DFT results

Formula & Symmetry & Functional & Result \\
\hline
hexagonal Zr$_6$Sb$_2$P & P$\bar{6}$2m & r2SCAN & electrons per atom (filled shells, Zr 4d) 3.2; band centre from the Fermi level (filled shells, Zr 4d) -2.12 eV; electrons per atom (filled shells, Sb 5s) 1.4; band centre from the Fermi level (filled shells, Sb 5s) -10.56 eV; electrons per atom (filled shells, Sb 5p) 3.6; band centre from the Fermi level (filled shells, Sb 5p) -3.94 eV \\
LaRh5As2 & Immm & r2SCAN & electrons per atom (filled shells, As 4s) 1.5; band centre from the Fermi level (filled shells, As 4s) -12.39 eV; electrons per atom (filled shells, As 4p) 3.3; band centre from the Fermi level (filled shells, As 4p) -4.98 eV \\
monoclinic Al(NH$_3$)$_2$Br$_3$ & C2/m & r2SCAN+rVV10 & electrons per atom (filled shells, Al 3p) 0.9; band centre from the valence band top (filled shells, Al 3p) -3.49 eV; electrons per atom (filled shells, N 2p) 4.3; band centre from the valence band top (filled shells, N 2p) -6.47 eV; electrons per atom (filled shells, H 1s) 0.5; band centre from the valence band top (filled shells, H 1s) -7.25 eV \\
orthorhombic ScPd$_5$Pt$_6$ & Immm & r2SCAN & electrons per atom (filled shells, Sc 3d) 1.8; band centre from the Fermi level (filled shells, Sc 3d) -3.00 eV; electrons per atom (filled shells, Pd 4d) 9.3; band centre from the Fermi level (filled shells, Pd 4d) -2.75 eV; electrons per atom (filled shells, Pt 5d) 9.0; band centre from the Fermi level (filled shells, Pt 5d) -3.10 eV \\